According to r²SCAN+U, the rhombohedral MnFe$_{2}$TcO$_{6}$(10-17) surface (R3) (remark: may be polar) has a surface energy of 1.21 J/m2. At the r2SCAN level, monoclinic BaAg$_{3}$GaSe$_{4}$ (C2/m) shows a density of 6.32 g/cm³ and a cohesive energy of 3.43 eV/atom. According to r²SCAN+rVV10, orthorhombic Y$_{2}$NiSnSe$_{6}$ (Pnma) has a formation energy of -1.25 eV/atom. According to r2SCAN, orthorhombic TbIrH$_{3}$ (Cmcm) has a density of 11.58 g/cm³, an energy above competing phases of -70 meV/atom and a states at Fermi level of 0.08 per eV per atom. At the r²SCAN+U level, triclinic LuCr$_{2}$Mo$_{5}$O$_{12}$ (P1) shows a density of 6.78 g/cm³ and an energy above competing phases of 44 meV/atom. According to r2SCAN, Lu3InO (Pm-3m) has a net magnetic moment of 0.00 μB/atom. According to r2SCAN, tetragonal Co$_{3}$PdCu$_{4}$Be$_{2}$ (P4/mmm) has a formation energy of -0.04 eV/atom. At the a test of r²SCAN's magnetic order (no splitting calculated) level, monoclinic Tb$_{2}$Mn$_{2}$O$_{5}$ (Cm) (remark: not an altermagnet) shows a mean altermagnetic splitting in HSE06 of 0.000 eV. At the r2SCAN level, orthorhombic BaCoN (Pnma) shows a shear modulus of 23 GPa and a Young's modulus of 61 GPa. According to r2SCAN, hexagonal MgTi$_{2}$Se$_{3}$ (P6$_{3}$/mmc) has a bulk modulus of 72 GPa. According to r2SCAN, orthorhombic HfGe (Cmcm) (spin-restricted) has a density of 11.51 g/cm³, a cohesive energy of 5.79 eV/atom and a states at Fermi level of 0.30 per eV per atom. At the r2SCAN level, LuVN2 (R-3m) shows a density of 9.64 g/cm³, an energy above competing phases of 143 meV/atom, a cohesive energy of 6.21 eV/atom and a states at Fermi level of 0.34 per eV per atom. According to r2SCAN, orthorhombic Na$_{3}$Ni$_{7}$Al$_{6}$O$_{24}$ (Amm2) has a formation energy of -1.92 eV/atom. According to r²SCAN+U, triclinic CdInTiF$_{6}$ (P1) has a formation energy of -2.83 eV/atom. According to r2SCAN, the orthorhombic Pt$_{2}$Al$_{3}$Si(201) surface (Cmc2$_{1}$) has a surface energy of 1.44 J/m2. According to r2SCAN, tetragonal MnCo$_{2}$As (I-4) has a bulk modulus of 135 GPa. At the r²SCAN+rVV10 level, NbPTe3Se (P2) shows a formation energy of -0.37 eV/atom. According to r2SCAN, orthorhombic FeNi$_{2}$ (Cmmm) has a bulk modulus of 199 GPa. At the the RPA on formation and cohesion (on r²SCAN's orbitals) level, orthorhombic Sr$_{2}$Pb (Pnma) shows a formation energy by the RPA of -0.64 eV per atom and a cohesive energy by the RPA of 2.66 eV per atom. At the r2SCAN level, trigonal W$_{3}$Sn$_{2}$ (P-3m1) shows a volume of 23.1 Å³/atom. At the r²SCAN+U level, triclinic CrVF$_{8}$ (P-1) shows a density of 3.16 g/cm³ and an energy above competing phases of 3 meV/atom. At the r2SCAN level, the (111) surface of Ti5NbNi4 (P4/m) (no spin) shows a work function of 3.69 eV. According to r²SCAN+rVV10, Cu5AgP2 (P31m) has a net magnetic moment of 0.00 μB/atom. According to HSE06, Sr3Al3N5 (P-1) has a calculated band gap of 3.38 eV. At the r²SCAN+rVV10 level, Ba2Ag2PbBi2Mg2Te6 (R-3m) shows a density of 6.28 g/cm³, an energy above competing phases of 75 meV/atom, a cohesive energy of 3.37 eV/atom and a states at Fermi level of 0.01 per eV per atom. According to r²SCAN+rVV10, monoclinic PdScTe$_{3}$ (Cm) has a volume of 26.6 Å³/atom. According to r²SCAN with spin-orbit coupling, rhombohedral CsIn$_{4}$Bi$_{3}$ (R-3c) has an inversion energy by r2SCAN (negative if inverted) of -1.15 eV. According to r2SCAN, orthorhombic WRuSi (Pnma) has a formation energy of -0.29 eV/atom. According to r2SCAN, orthorhombic Mn$_{5}$Ge$_{2}$SiB (Cmcm) has a formation energy of -0.24 eV/atom. At the r2SCAN level, triclinic SrCoMoN$_{3}$ (P-1) shows a net magnetic moment of 0.00 μB/atom. According to r2SCAN, triclinic Cu$_{2}$PtRuO$_{5}$ (P-1) has a density of 8.19 g/cm³, an energy above competing phases of 175 meV/atom and a cohesive energy of 4.47 eV/atom. At the r2SCAN level, SrInRuO5 (P21/c) shows a formation energy of -1.86 eV/atom.